Calculated properties

At the r2SCAN+rVV10 level, 2H-MoTe$_2$ (space group P63/mmc) with I replacing 2.08% of the Te atoms (5.4×10²⁰ cm⁻³) (layered bulk, q = 0 dopants in a periodic supercell, cell fixed at the host r2SCAN+rVV10 lattice, dopant site 3m) (remark: not checked against measurements) shows an average first-shell distance around iodine of 2.763 Å, an I off-center displacement of 0.04 Å and a mean bond distance between the atom to be replaced and its first neighbours in the perfect host crystal of 2.722 Å.
At the r2SCAN level, crystalline InGaZnO$_4$ (R3m) at a substitutional I doping level of 3.1×10²¹/cm³ (O-site fraction 6.25%) (crystal with Ga and Zn in separate layers, periodic array of neutral dopants, site beside 1 Ga and 3 Zn, at the undoped r2SCAN lattice, site symmetry 3m) (remark: not checked against measurements; the structure may be peculiar to so small a cell) shows an average first-shell distance around iodine of 2.474 Å, a shortest distance from I to an atom in its first coordination shell of 2.453 Å, a maximum I–ligand bond length of 2.535 Å, an I off-center displacement of 0.32 Å and a mean bond distance between the atom to be replaced and its first neighbours in the perfect host crystal of 1.988 Å.